Task: estimate the ωB97M-V with measured sublimation enthalpies and rev-vdW-DF2's formation energy of the solid result for the reaction 1/2 [NiCl2]2(g) + 5/2 SiH4(g) → NiSi2(s) + 1/2 SiCl4(g) + 5 H2(g) (remark: this method missed its lab check).
Answer: ΔH_298K for the reaction -3.52 eV

Task: estimate the CCSD(T) with measured sublimation enthalpies result for W(CH3)6(g) + 3 H2(g) → W(s) + 6 CH4(g).
Answer: ΔH_298K for the reaction -7.39 eV

Task: estimate the ωB97M-V with measured sublimation enthalpies result for the reaction Ni(iPr-dad)2(g) + 10 CH3CH(CH3)OH(g) → Ni(s) + 10 CH3C(CH3)O(g) + 4 HCN(g) + 12 CH4(g) (iPr-dad: 1,4-diisopropyl-1,4-diazabutadiene) (remark: this method missed its lab check).
Answer: ΔH_298K for the reaction 1.92 eV

Q: What does ωB97M-V with measured sublimation enthalpies and rev-vdW-DF2's formation energy of the solid give for the reaction Ti(N(CH3)2)4(g) + 2 SiH3CH3(g) → TiSi2(s) + 2 HN(CH3)2(g) + 2 CH3NCH2(g) + 2 H2(g) + 2 CH4(g) (remark: this method missed its lab check)?
A: The ΔH_298K for the reaction is 0.83 eV.